formula, space group, system, method, total energy per atom referenced to zero strain [meV atom⁻¹], mean biaxial stress (tension positive) [GPa]
wurtzite BeSe, P63mc, +1.5% biaxial strain in the (11-20) plane, PBEsol, 3.490, 2.630